Computed values

[DFT (PBEsol)] MgCd₃ZnTe₅ (space group Cm, #8), under biaxial strain of +2% in the (001) plane: CBM effective mass = 0.08 mₑ
[DFT (PBE)] Mg₄ZnCdO₆ (space group Pm, #6), under biaxial strain of +0.5% in the (001) plane: CBM effective mass = 0.28 mₑ
[PBE+D3(BJ)] Na₃BiSe₃ (space group P2₁3, #198), under an applied pressure of 0.5 GPa: CBM effective mass = 0.87 mₑ
[DFT (PBE)] ordered Mg₀.₂₅Zn₀.₇₅O (space group Cm, #8), under biaxial strain of +4.5% in the (001) plane: CBM effective mass = 0.19 mₑ
[PBE+D3] ordered In₀.₈Al₀.₂N (space group C2/m, #12), under biaxial strain of -2% in the (001) plane: CBM effective mass = 0.12 mₑ
[r2SCAN+D3(BJ)] lithium niobate-type zinc metagermanate, under biaxial strain of +2% in the (0001) plane: CBM effective mass = 0.23 mₑ
[DFT (PBE)] sodium hexafluoroantimonate (space group Fm-3m, #225), +1.6% [110] uniaxial strain, lateral dimensions fixed: CBM effective mass = 0.91 mₑ
[PBE+D3(BJ)] Ga5PAs4 (space group R3m), +1.5% biaxial strain in the (0001) plane: CBM effective mass = 0.03 mₑ